r2SCAN+U predicts that Fe5O8 (Cc) has a magnetic moment of 0.00 Bohr magnetons per atom.
r2SCAN+rVV10 gives (ClO2)PF6 (C2/c, #15) a V/N of 12.6 Å³/atom.
r2SCAN meta-GGA predicts that AgPbZrVO6 (R3m) has a clamped-ion permittivity ε_∞ computed with the r2SCAN functional of 6.38.
r2SCAN+rVV10 predicts that ordered Rb0.5Na0.5NbSe2 (P-3m1, #164) has a shear modulus of elasticity of 44 GPa and an elastic modulus (E) of 108 GPa.
anisotropic Eliashberg theory in r2SCAN gives Ni2Al3Si (R3m, #160) (spin-orbit: if heavy) an anisotropic Eliashberg T_c (r2SCAN, with any spin-orbit correction) of 0.2 K.
r2SCAN meta-GGA predicts that a (110)-oriented surface of rutile vanadium(IV) oxide has a vacuum work function of 5.77 eV. Experiment gives VO2 (P21/c) a work function of 4.81 eV.
r2SCAN meta-GGA gives ScZrN2 (P-3m1, #164) a bulk modulus B of 236 GPa.
HSE06+D3 predicts that As2Te (R-3, #148) has a calculated band gap of 0.00 eV.
r2SCAN meta-GGA predicts that Cs2Bi3Sb (R-3m, #166) has a D_calc of 7.44 g/cm^3, a formation energy with respect to competing phases of 4 meV atom⁻¹, a crystal binding energy relative to isolated atoms of 2.18 eV/atom and an electronic DOS g(E_F) of 0.372 per eV per atom.
r2SCAN meta-GGA gives TlBiO2 (C2/c, #15) a V/N of 21.9 Å³/atom.
r2SCAN+rVV10 gives Hf2Si3 (Pmmn, #59) a D_calc of 8.95 g/cm^3, a formation energy with respect to competing phases of 5 meV atom⁻¹, a crystal binding energy relative to isolated atoms of 6.27 eV/atom and an electronic DOS g(E_F) of 0.31 per eV per atom.
r2SCAN meta-GGA gives Mn2GeAs3 (Imm2) a mean linear thermal expansion coefficient at 300 K within the full quasi-harmonic approximation (r2SCAN) of 2.9 ppm/°C and an absolute ratio of negative- to positive-Grüneisen mode contributions to thermal expansion at 300 K, calculated with r²SCAN of 66 %.
r2SCAN meta-GGA predicts that Ho3Fe4Ge4 (Immm) has a V/N of 17.4 Å³/atom.
r2SCAN meta-GGA predicts that MnHg2In4Pb2 (P2/m, #10) (wavelength: 633, thickness: 10) has an average C_abs/V of a small sphere in water (λ = 400–700 nm) of 12.5 μm² per μm³, an average C_abs/V of a small sphere in water (λ = 700–1350 nm) of 2.5 μm² per μm³ and an imaginary part of the interband dielectric function averaged over 800–2500 nm of 65.8.
r2SCAN meta-GGA predicts that RuOs3Si4 (Im-3m, #229) has a phonon-limited resistivity at 300 K along the most conductive direction (r2SCAN) of 4.62 micro-ohm cm, a resistivity anisotropy ρ_max/ρ_min (r2SCAN) of 1.00, a phonon-limited resistivity at 77 K from the Ziman formula (r2SCAN) of 0.71 micro-ohm cm, a phonon-limited temperature coefficient of resistivity α (r2SCAN, 300 K) of 0.375 % per K, a τ_Drude (300 K, r2SCAN) of 28.2 fs and a r2SCAN plasma frequency of 6.13 eV.
r2SCAN meta-GGA gives Mg2PtGa (F-43m, #216) a minimum ħω_p over polarizations of 6.91 eV, a ratio of the two largest principal plasma energies (smaller/larger) of 1, a total solar absorptance of a smooth, flat surface of 37 %, a visible light transmission (VLT) at 10 nm film thickness of 31 %, a −ε_1/ε_2 at 633 nm of 0.00 and a power reflection coefficient at 633 nm of 37 %.